DFT results

[HSE06 on r2SCAN geometries] amorphous multicomponent oxide with In, Ga and Zn cations in a mole ratio of 5:1:3, In atom (bonded to 5 O at 2.07 to 2.15 Å), quenched structure 5, no defects (remark: such values missed their lab check, which had only other elements; a learned potential made the glass): ¹¹⁵In NQCC (C_Q) = 211 MHz
[r2SCAN molecular dynamics] structurally rearranged amorphous Si₃N₄ surface bearing NH₂ and NH groups, one impact of a neutral 50 eV Ar atom, perpendicular incidence, path 1.32 Å from one N lying 3.1 Å below the top and 1.86 Å from a second N lying 2.8 Å below the top, slab temperature 0 K, at the time of largest force on the projectile (remark: the slab is thin for this impact; one trajectory, not a mean; a learned potential made the glass): depth of the incident particle beneath the highest host atom (negative when above) = 2.64 Å
[RPBE//r2SCAN+rVV10] initially adsorbate-free monoclinic ZrO₂(001) (restructured, HF uptake of 5.6 molecules nm⁻²), reaction HF(g) → HF(surface, split or whole), cell area 1.07 nm² (remark: not checked against measurements; a rebuilt layer, which a real surface needn't reach): mean differential reaction energy over the range from zero to this coverage = -1.37 eV, mean reaction energy between 2.8 nm⁻² and this coverage = -1.13 eV
[LAK on r2SCAN geometries] amorphous In-Ga-Zn oxide (In:Ga:Zn = 2:1:3), In atom (bonded to 6 O; 3.75 Å from the defect) at interstitial H (charge -1; as a hydroxyl; nearest metals Zn at 2.3 Å, Zn at 2.4 Å, Zn at 2.5 Å, Zn at 2.6 Å and In at 2.8 Å) (remark: such values missed their lab check, which had only other elements; a learned potential made the glass; metals trap two of the electrons, and in HSE06 such forms are almost never as stable as charge +1; includes a lasting rearrangement of the glass): ¹¹⁵In NQCC (C_Q) = -151 MHz